| Compound | Functional | Remark | Result |
|---|---|---|---|
| MoO2I2(ads) → MoOI2(ads) + O(ads) on the Mo(111) surface | rev-vdW-DF2 | this method missed its lab check; a bond is so stretched that an adsorbate may be little more than its pieces; it probably has a faster way to split | forward activation barrier from the adsorbed reactant 0.62 eV |
| CH2CO(ads) → CH2C(ads) + O(ads) on the Ru(10-15) surface | RPBE//rev-vdW-DF2 | - | forward activation barrier from the adsorbed reactant 0.45 eV; apparent activation barrier, referenced to the gas-phase reactant -0.82 eV |
| CH2CCHC(ads) → CHCCHC(ads) + H(ads) on the Rh(111) surface | r2SCAN+rVV10//rev-vdW-DF2 | the same calculation in rev-vdW-DF2 missed its lab check; the slab's lower magnetic state isn't used | forward activation barrier from the adsorbed reactant 0.70 eV |
| the reaction CH3F* → CH3* + F* on Ir(211) | RPBE//rev-vdW-DF2 | - | forward activation barrier from the adsorbed reactant 1.36 eV; apparent activation barrier, referenced to the gas-phase reactant 1.45 eV |